Simulation summary

crystal & system & functional & shortest Pt-Cu distance from the solute [Å] & Bader charge of the Pt solute [e] & Voronoi volume of the Pt solute [Å³] \\
\hline
Pt segregated at the Σ5 (210)[001] symmetric tilt grain boundary in fcc Cu & energetically preferred site, 0.86 nm² of boundary area per solute atom & r²SCAN & 2.64 & -0.68 & 13.8 \\